DFT results

r²SCAN predicts that amorphous SiO2/largely crystalline HfO2 with an oxide layer of 50% Be and 50% Zr (remark: a learned potential made the glass) has a threshold shift of 0.034 V, an added thickness of 1.892 Å and an energy per cation from its crystalline oxide of 0.390 eV.
r²SCAN gives an a-SiO$_{2}$/largely crystalline HfO$_{2}$ stack with a dipole layer of 75% Ti/25% Sn oxide (remark: a learned potential made the glass) a threshold shift of -0.150 V, an added thickness of 2.549 Å and an energy per cation from its crystalline oxide of 0.380 eV.
r²SCAN predicts that an a-SiO$_{2}$/largely crystalline HfO$_{2}$ stack with a dipole layer of 50% C/50% Ca oxide (remark: a learned potential made the glass) has a threshold shift of -0.777 V, an added thickness of 2.792 Å and an energy per cation from its crystalline oxide of -0.483 eV.
r²SCAN predicts that an a-SiO$_{2}$/largely crystalline HfO$_{2}$ stack with a dipole layer of 75% Sr/25% Ba oxide (remark: a learned potential made the glass) has a threshold shift of -1.080 V, an added thickness of 2.668 Å and an energy per cation from its crystalline oxide of -1.168 eV.
r²SCAN predicts that an a-SiO$_{2}$/largely crystalline HfO$_{2}$ stack with a dipole layer of 75% Be/25% Sr oxide (remark: a learned potential made the glass) has a threshold shift of -0.321 V, an added thickness of 1.427 Å and an energy per cation from its crystalline oxide of -0.064 eV.
r²SCAN predicts that an a-SiO$_{2}$/largely crystalline HfO$_{2}$ stack with a dipole layer of 75% Lu/25% Rb oxide (remark: a learned potential made the glass) has a threshold shift of -0.663 V, an added thickness of 2.591 Å and an energy per cation from its crystalline oxide of -0.439 eV.
r²SCAN predicts that an a-SiO$_{2}$/largely crystalline HfO$_{2}$ stack with a dipole layer of 50% Mo/50% Yb oxide (remark: a learned potential made the glass) has a threshold shift of -0.118 V, an added thickness of 3.447 Å and an energy per cation from its crystalline oxide of -0.090 eV.
r²SCAN gives an a-SiO$_{2}$/largely crystalline HfO$_{2}$ stack with a dipole layer of 75% Ac/25% Ga oxide (remark: a learned potential made the glass) a threshold shift of -0.491 V, an added thickness of 3.021 Å and an energy per cation from its crystalline oxide of -0.549 eV.